Calculations on a carbon-for-oxygen substitution in rutile SnO₂ (P4₂/mnm) (charge +3, spin 1/2, about C1 symmetry, nucleus: Sn with 6 O at 1.98 to 2.29 Å, 3.16 Å from the atom with the most spin) with DD-PBE0 on HSE06 geometries (remark: this charge is never the stable one; a lower, rearranged state exists; the isotropic part lacks core polarization) yield an isotropic ¹¹⁹Sn hyperfine coupling constant A_iso of -108 MHz and an A_dip(¹¹⁹Sn) (A∥ = A_iso + 2A_dip) of -6.77 MHz.